First-principles data

According to r2SCAN+rVV10, the band of the O-H stretch of weakly hydrogen-bonded OH bonded to Si (3 modes per cell) at the reacting site before the step O-H* + Si(nPr)(OMe)3 → O-Si(nPr)(OMe)2* + MeOH on (101)-oriented alpha-cristobalite SiO$_{2}$ with 4.9 Q3 Si-OH surface sites per nm² (cell area 1.6 nm²) has a bond length averaged over the stretching bonds of 0.968 angstrom, a Cartesian interatomic force constant along the bond of 47.1 eV/Å² and a H···O hydrogen bond distance of 2.30 angstrom.